{"compound": "alpha-quartz SiO2", "space_group": "P3221", "system": "interstitial Fe, charge +1, spin 3/2, about C2 symmetry, nucleus: O with 2 Si at 1.64 to 1.65 Å and 1 Fe at 2.11 Å, 2.11 Å from the atom with the most spin, mean of 2 alike", "method": "r2SCAN on HSE06 geometries", "¹⁷O quadrupole coupling constant [MHz]": -4.67, "Voronoi atomic spin population ρ [electrons]": 0.027}
{"compound": "monoclinic hafnia", "system": "Mn at the Hf position (Mn_{Hf}), charge +1, spin 2, about C1 symmetry, nucleus: O with 3 Hf at 2.14 to 2.19 Å, 2.87 Å from the atom with the most spin", "method": "r2SCAN on HSE06 geometries", "remark": "the ground state is unsure", "¹⁷O quadrupole coupling constant [MHz]": -10.4, "Voronoi atomic spin population ρ [electrons]": 0.659}
{"compound": "α-aluminum oxide", "space_group": "R-3c", "system": "pair made of an interstitial H atom and Mg at the Al position (H_{i}–Mg_{Al}), charge -1, spin 1/2, about C3 symmetry, nucleus: O with 4 Al at 1.88 to 1.99 Å and 1 H at 2.03 Å, 2.03 Å from the atom with the most spin, mean of 3 alike", "method": "r2SCAN on HSE06 geometries", "remark": "this charge is never the stable one", "¹⁷O quadrupole coupling constant [MHz]": 2.20, "Voronoi atomic spin population ρ [electrons]": 0.055}